First-principles data

Compound & Symmetry & System & Theory & Result \\
\hline
Co1 Pt1 Rh2 & #123 & - & r2SCAN & quadrupole asymmetry parameter for rhodium 0.64 \\
Au2 Ge1 La2 Pd4 & #139 & 197Au Mössbauer resonance & r2SCAN & quadrupole splitting ΔE$_Q$ of Au -2.43 mm/s; zz component of the Au electric-field-gradient tensor in its principal axis system -22.9 ×10²¹ V/m²; quadrupole asymmetry parameter for gold 0.00 \\